Calculated properties

PET-OMat-S (machine-learned potential) run on MnCr₂Se₄ (P-1, triclinic) (remark: doubtful) finished: volume = 20.4 Å³/atom
vdW-DF2 run on Ag₂ZnGeS₄ (I-42m, tetragonal) finished: volume = 24.0 Å³/atom
optPBE-vdW run on RbIn2 (Imma) finished: volume = 36.0 Å³/atom
r²SCAN run on RuPd₂NiGe₂ (P-4m2, tetragonal), [001] axis strained uniaxially by +0.5% finished: volume = 14.4 Å³/atom
PET-OMAD-S (machine-learned potential) run on ordered In₀.₅Ga₀.₅As₀.₂₅Sb₀.₂₅P₀.₅ (Pm, monoclinic), under 0.5 GPa finished: volume = 25.1 Å³/atom
r²SCAN run on Rb₂MnF₅Br (I4mm, tetragonal) finished: volume = 19.4 Å³/atom
GGA-PBEsol run on Ti₄TaCu₃ (P4/mmm, tetragonal) finished: volume = 14.7 Å³/atom
r²SCAN run on ScPd₄CuGa₂ (P4/mmm, tetragonal) finished: volume = 14.8 Å³/atom
B3LYP run on RbNaMgO₂ (C2/c, monoclinic), -1.5% biaxial strain parallel to (001) finished: volume = 16.0 Å³/atom
r²SCAN run on Ga₂NP (R3m, rhombohedral), -3% biaxial strain parallel to (0001) finished: volume = 14.9 Å³/atom
PET-OMAD-S (machine-learned potential) run on BaMgGa₃ (I-4m2, tetragonal) finished: volume = 23.1 Å³/atom
HSE run on YNiLiSi2 (I-4m2) finished: volume = 15.4 Å³/atom